First-principles data

When [Sn(C₂H₈N₂)(OH)]⁺(aq) (distorted trigonal pyramidal, singlet, ligand bound by 2 amine N; ligand, in any protonation state: ethylenediamine) is calculated with ωB97M-V/SMD//B3LYP-D4 with no outer waters, the intrinsic atomic orbital charge on Sn is 1.07 e, the intrinsic atomic orbital charge on the ethylenediamine ligand is 0.53 e, the intrinsic atomic orbital charge on the hydroxide ligand is -0.60 e and the intrinsic atomic orbital charge on the most positive H is 0.384 e.

We ran ωB97M-V/SMD//B3LYP-D4 with no outer waters on [Sn(H₂PO₄)₂(OH)₂(H₂O)₂](aq) (octahedral, singlet, ligand bound by 2 phosphoryl O, protonated at phosphoryl O ×4; ligand, in any protonation state: phosphate) and found that its intrinsic atomic orbital charge on Sn is 1.99 e, its mean intrinsic atomic orbital charge per H2PO4 ligand is -0.67 e, its mean intrinsic atomic orbital charge per water ligand is 0.17 e, its mean intrinsic atomic orbital charge per hydroxide ligand is -0.50 e and its intrinsic atomic orbital charge on the most positive H is 0.452 e.